First-principles data

- Ti₆IrPt (Pm3̄): DFT-r2SCAN formation energy -0.66 eV per atom
- NbAg₄ (C2/m): BLYP (remark: doubtful: it includes the strain energy of another functional's geometry) formation energy 0.41 eV per atom
- HfTiAg (I4mm): LAK (remark: doubtful: it includes the strain energy of another functional's geometry) formation energy 0.06 eV per atom
- TiSn₃SSe₇ (P3m1): r2SCAN+D3(BJ) formation energy -0.65 eV per atom
- Ca₂IrInO₆ (C2/m): DFT-r2SCAN formation energy -2.07 eV per atom
- PbPdPt2O6 (Cmmm): DFT (LDA) formation energy -1.00 eV per atom
- Nb₂PtPd₃ (Pmm2): DFT-r2SCAN formation energy -0.54 eV per atom
- LuCoPb (P6₃/mmc): r2SCAN-L (remark: doubtful: it includes the strain energy of another functional's geometry) formation energy -0.10 eV per atom
- PdPtS4 (Pca21): r2SCAN-L (remark: doubtful: it includes the strain energy of another functional's geometry) formation energy -0.19 eV per atom
- Sr₄MgZn₃Ge₄ (C2/c): DFT-HSE06 (remark: doubtful: it includes the strain energy of another functional's geometry) formation energy -0.55 eV per atom
- Ti₇Mn₂ (C2/m): SevenNet-l3i5 (machine-learned potential) formation energy -0.17 eV per atom
- TiNi₂Si₆ (Immm): DFT-r2SCAN formation energy -0.26 eV per atom
- NaBe4P3 (R-3m): RPA@r2SCAN formation energy -0.47 eV per atom
- HgTcF₆ (C2/m): r2SCAN+D3(BJ) formation energy -1.90 eV per atom
- Rh5Ni (P-3m1): rVV10 formation energy 0.03 eV per atom
- Pb₂CdSnSe₂S₂ (Pm): DFT-HSE06 (remark: doubtful: it includes the strain energy of another functional's geometry) formation energy -0.50 eV per atom